MoPt2 [Immm], -3% [010] uniaxial strain, lateral dimensions fixed
functional: r2SCAN+SOC
D(E) averaged from about 0.2 eV below to about 0.2 eV above EF: 0.577 states/eV per atom
mean Fermi speed: 5.221 10⁵ m/s
strain-induced change in total energy: 19.88 meV atom⁻¹
stress along the uniaxial loading direction (positive for tension): -14.50 GPa

LaIrPt [Imma]
functional: DFT (PBEsol)
formation energy from the elements: -0.9 eV/atom